Cs3RbAgI3 (R-3m); r2SCAN, of the electrons alone; linear birefringence: 0.021; refr. index: 1.961
LiEr3SiS7 (P6_3); r2SCAN, of the electrons alone, at long wavelengths; linear birefringence: 0.021; refr. index: 2.550
ScOI (Pmmn); r2SCAN, of the electrons alone; linear birefringence: 0.354; refr. index: 2.122
Zn2(TeO3)Cl2 (Pccn); r2SCAN, of the electrons alone, at long wavelengths; linear birefringence: 0.026; refr. index: 1.831